Computed values

Calculations on MnFe8Ni3 [#47] with GGA-PBEsol yield a minimum optical phonon frequency ω_min at the Γ point (imaginary modes negative) of 137.2 cm^-1. Calculations on Mg3Y3PtCu2 [P-62m] with SevenNet-l3i5 (machine-learned potential) yield a minimum optical phonon frequency ω_min at the Γ point (imaginary modes negative) of 69.23 cm^-1. With PET-MAD-S 1.6 (machine-learned potential), we obtain for Sr4Ga3Si [#25] a minimum optical phonon frequency ω_min at the Γ point (imaginary modes negative) of 52.78 cm^-1. With MACE-MPA-0 (machine-learned potential), we obtain for Co3Ni2Cu2 [#12] a minimum optical phonon frequency ω_min at the Γ point (imaginary modes negative) of 121.5 cm^-1. Calculations on C8H6N2S6 [#14] (pressure: 1.5 GPa) with rVV10 yield a minimum optical phonon frequency ω_min at the Γ point (imaginary modes negative) of 33.01 cm^-1. Calculations on CrTiNbN3 [#107] with SevenNet-0 (machine-learned potential) (remark: not the ground state) yield a minimum optical phonon frequency ω_min at the Γ point (imaginary modes negative) of 88.95 cm^-1. With PET-MAD-S 1.6+D3(BJ) (machine-learned potential), we obtain for C16H10O4S10 [#2] a minimum optical phonon frequency ω_min at the Γ point (imaginary modes negative) of 38.67 cm^-1. Calculations on C14H22Cl2Cu2N4O2 [#2] (pressure: 2 GPa) with r²SCAN+D3(BJ) yield a minimum optical phonon frequency ω_min at the Γ point (imaginary modes negative) of 37.38 cm^-1. With PET-OMAD-S (machine-learned potential), we obtain for BaCaMg4Sb4 [Cmmm] a minimum optical phonon frequency ω_min at the Γ point (imaginary modes negative) of -38.47 cm^-1. With MACE-MPA-0 (machine-learned potential), we obtain for SnCdZn2O4 [#156] a minimum optical phonon frequency ω_min at the Γ point (imaginary modes negative) of 17.48 cm^-1. Calculations on ordered Pt2AuIn0.5Ga0.5 [#123] with PET-MAD-S 1.6 (machine-learned potential) yield a minimum optical phonon frequency ω_min at the Γ point (imaginary modes negative) of 18.84 cm^-1. With PET-MAD-S 1.6+D3(BJ) (machine-learned potential), we obtain for YScGaN3 [#44] a minimum optical phonon frequency ω_min at the Γ point (imaginary modes negative) of -149.9 cm^-1. With PET-OMat-S (machine-learned potential), we obtain for CrAl4 [#87] a minimum optical phonon frequency ω_min at the Γ point (imaginary modes negative) of 202.8 cm^-1. With PET-OMat-S (machine-learned potential), we obtain for VMnCo6 [#187] a minimum optical phonon frequency ω_min at the Γ point (imaginary modes negative) of 145.2 cm^-1. With MACE-MPA-0 (machine-learned potential), we obtain for TlRbLa2O4 [#187] a minimum optical phonon frequency ω_min at the Γ point (imaginary modes negative) of 19.51 cm^-1. Calculations on ZrMoSi2C4 [#156] with PET-OMat-S (machine-learned potential) yield a minimum optical phonon frequency ω_min at the Γ point (imaginary modes negative) of 19.92 cm^-1.